formula & symmetry & theory & remark & result \\
\hline
Sr2UO5 & P21/c & DFT-r2SCAN & - & calculated smallest valence-to-conduction band separation at the same k-point 2.46 eV; calculated band gap in the presence of spin-orbit coupling 2.11 eV \\
BaCu$_{2}$Te$_{2}$ & #62 & DFT-HSE06 & - & calculated smallest valence-to-conduction band separation at the same k-point 1.23 eV; calculated band gap in the presence of spin-orbit coupling 1.05 eV; calculated direct gap E$_{g}$,dir with spin-orbit coupling included 1.05 eV \\
ErHo2O6Rb3 & C2/m & DFT-HSE06 & 4f levels left out & calculated smallest valence-to-conduction band separation at the same k-point 5.21 eV \\
K3Mn2PaSe6 & C2/m & DFT-HSE06 & - & calculated smallest valence-to-conduction band separation at the same k-point 2.53 eV; calculated band gap in the presence of spin-orbit coupling 2.37 eV \\
HgPuH$_{2}$Cl$_{8}$ & #2 & DFT-HSE06 & - & calculated smallest valence-to-conduction band separation at the same k-point 2.48 eV \\
Rb2CrO3 & C2/c & DFT-HSE06 & - & calculated smallest valence-to-conduction band separation at the same k-point 3.47 eV \\
K2Li2P2O7 & C2/c & DFT-HSE06 & - & calculated smallest valence-to-conduction band separation at the same k-point 7.09 eV; calculated band gap in the presence of spin-orbit coupling 7.09 eV \\
La$_{2}$Ag$_{2}$O$_{2}$TeSe & #99 & GW (G₀W₀@r2SCAN) & - & calculated smallest valence-to-conduction band separation at the same k-point 2.25 eV; QP renormalization factor Z$_{VBM}$ 0.78; QP renormalization factor Z$_{CBM}$ 0.80; calculated band gap in the presence of spin-orbit coupling 2.07 eV; calculated direct gap E$_{g}$,dir with spin-orbit coupling included 2.07 eV \\
Cu$_{5}$ZnO$_{8}$ & #216 & DFT-HSE06 & - & calculated smallest valence-to-conduction band separation at the same k-point 2.26 eV \\
ScTiIrO$_{6}$ & #163 & DFT-HSE06 & - & calculated smallest valence-to-conduction band separation at the same k-point 1.17 eV \\
Bi3Se8Tl3U & R-3m & r2SCAN+rVV10 & - & calculated smallest valence-to-conduction band separation at the same k-point 0.70 eV; calculated band gap in the presence of spin-orbit coupling 0.12 eV \\
C$_{6}$H$_{6}$O$_{5}$S & #14 & r2SCAN+rVV10 & - & calculated smallest valence-to-conduction band separation at the same k-point 2.90 eV \\
Si(NH$_{3}$)$_{2}$F$_{4}$ & #14 & DFT-HSE06 & - & calculated smallest valence-to-conduction band separation at the same k-point 8.87 eV; calculated band gap in the presence of spin-orbit coupling 8.86 eV \\
NdZnB$_{5}$O$_{10}$ & #14 & DFT-HSE06 & 4f levels left out & calculated smallest valence-to-conduction band separation at the same k-point 7.28 eV \\
Tm5(BO3)2F9 & C2/c & DFT-r2SCAN & 4f levels left out & calculated smallest valence-to-conduction band separation at the same k-point 6.94 eV \\
Rb$_{2}$HfBr$_{4}$Cl$_{2}$ & #12 & r2SCAN+rVV10 & - & calculated smallest valence-to-conduction band separation at the same k-point 3.58 eV; calculated band gap in the presence of spin-orbit coupling 3.50 eV \\
C$_{12}$H$_{16}$Cl$_{2}$N$_{2}$O & #2 & DFT-HSE06 & - & calculated smallest valence-to-conduction band separation at the same k-point 3.36 eV; calculated band gap in the presence of spin-orbit coupling 3.35 eV \\
Sc2(SO3)3 & P63/m & DFT-r2SCAN & - & calculated smallest valence-to-conduction band separation at the same k-point 3.95 eV \\
NaMn(CO$_{3}$)(PO$_{4}$) & #4 & DFT-HSE06 & - & calculated smallest valence-to-conduction band separation at the same k-point 3.56 eV \\
TaWTeSe$_{3}$ & #6 & DFT-HSE06 & - & calculated smallest valence-to-conduction band separation at the same k-point 0.64 eV \\
C6H15AgF6N3P & P-1 & r2SCAN+rVV10 & - & calculated smallest valence-to-conduction band separation at the same k-point 4.02 eV \\
Rb$_{2}$B$_{4}$O$_{7}$ & #2 & DFT-HSE06 & - & calculated smallest valence-to-conduction band separation at the same k-point 6.42 eV; calculated band gap in the presence of spin-orbit coupling 6.38 eV \\
SrPdF$_{4}$ & #70 & DFT-HSE06 & - & calculated smallest valence-to-conduction band separation at the same k-point 3.47 eV; calculated band gap in the presence of spin-orbit coupling 3.31 eV \\
Ac3Cu2CmO8 & P4mm & DFT-HSE06 & - & calculated smallest valence-to-conduction band separation at the same k-point 1.21 eV \\